First-principles data

Compound; Space group; Case; Method; Remark; Principal value of A(⁶⁹Ga) closest to zero [MHz]; Gallium-69 hyperfine parameter along the principal axis of second-strongest coupling [MHz]; ⁶⁹Ga A-tensor eigenvalue of largest magnitude [MHz]
wurtzite GaN; P63mc; Cd on Ga's site next to Sc on Ga's site, charge 0, spin 1/2, about Cs symmetry, nucleus: Ga with 4 N at 1.93 to 1.95 Å, 1.95 Å from the atom with the most spin, mean of 2 alike; HSE06; the isotropic part lacks core polarization; -83.2; -86.5; -86.9
β-Ga2O3; C2/m; Ga-site Ge paired with O-site N, charge +1, spin 1/2, on the Ga site with 4 O at a mean 1.84 Å and the O site with 3 Ga at a mean 1.87 Å, about C1 symmetry, nucleus: Ga with 4 O at 1.82 to 1.87 Å, 3.39 Å from the atom with the most spin; HSE06; the isotropic part lacks core polarization; -6.99; -8.16; -8.23
rutile GeO2; P42/mnm; Ga on Ge's site next to Ga on Ge's site, charge 0, spin 1, about Cs symmetry, nucleus: Ga with 6 O at 1.87 to 2.08 Å, part of the defect, 2.04 Å from the atom with the most spin; HSE06; the isotropic part lacks core polarization; -35.2; -36.1; -38.0
InGaZnO4; P2/m; O-site N paired with an In vacancy, Ga and Zn ordered in rows, charge -1, spin 1/2, on the In site with 6 O at a mean 2.19 Å and the O site with 1 Ga and 3 In at a mean 2.15 Å, about C1 symmetry, nucleus: Ga with 4 O at 1.83 to 2.09 Å and 1 N at 2.00 Å, 2.0 Å from the atom with the most spin; HSE06; "this charge is never the stable one; the isotropic part lacks core polarization"; -71.4; -77.3; -79.9
zinc-blende GaP; F-43m; Ga-site Zr, charge -1, spin 1, about Td symmetry, nucleus: Ga with 4 P at 2.36 Å, 6.69 Å from the atom with the most spin, mean of 12 alike; HSE06; the isotropic part lacks core polarization; 3.50; 3.53; 3.73
zinc-blende GaAs; F-43m; Ga on the As site paired with As-site O, charge 0, spin 1/2, about C1 symmetry, nucleus: Ga with 4 Ga at 2.37 to 2.50 Å, part of the defect and with the most spin; HSE06; the isotropic part lacks core polarization; 101; -133; -137